DFT results

## HgZr(AsO₄)₂ (C2/m)
PBEsol results
average relative phonon linewidth at 300 K (PBEsol): 4.0 %
smallest eigenvalue of κ_lat (PBEsol, phonon BTE, T = 300 K): 1.09 W/(m K)
PBEsol-BTE phonon thermal conductivity anisotropy factor (maximum/minimum) at T = 300 K: 2.74
lattice thermal conductivity along the most conductive direction at 300 K from the Boltzmann transport equation with PBEsol: 2.97 W/(m K)
mean free path at which the normalised cumulative κph reaches 0.5 at 300 K in PBEsol BTE calculations: 5.6 nm
PBEsol-BTE mean phonon thermal conductivity at 300 K neglecting phonon-isotope scattering: 2.04 W/(m K)

## delafossite AgRhO₂
PBEsol results
average relative phonon linewidth at 300 K (PBEsol): 0.9 %
smallest eigenvalue of κ_lat (PBEsol, phonon BTE, T = 300 K): 33.41 W/(m K)
PBEsol-BTE phonon thermal conductivity anisotropy factor (maximum/minimum) at T = 300 K: 2.00
lattice thermal conductivity along the most conductive direction at 300 K from the Boltzmann transport equation with PBEsol: 66.81 W/(m K)
mean free path at which the normalised cumulative κph reaches 0.5 at 300 K in PBEsol BTE calculations: 81.3 nm
PBEsol-BTE mean phonon thermal conductivity at 300 K neglecting phonon-isotope scattering: 56.15 W/(m K)